Calculated properties

## Pmmn Cu3Al(001) on R-3m NaYS2(0001)
r²SCAN+rVV10 results
remark: this method failed a lab check: work of separation
work of interfacial separation: 0.401 J/m^2

## hexagonal La(0001) on a chalcopyrite AgInTe2(001) substrate
r²SCAN+rVV10 results
remark: this method failed a lab check: work of separation
work of interfacial separation: 2.29 J/m^2

## P63/mmc BaAgP(10-10) on Pm-3m SrTiO3(100)
r²SCAN+rVV10 results
work of interfacial separation: 0.658 J/m^2
shortest nearest-neighbor distance across the interface: 2.19 Å
interfacial dipole: -0.282 eV

## cubic PbS(100) on an orthorhombic Al4CO4(010) substrate
r²SCAN+rVV10 results
work of interfacial separation: 0.534 J/m^2
shortest nearest-neighbor distance across the interface: 2.28 Å
interfacial dipole: -0.519 eV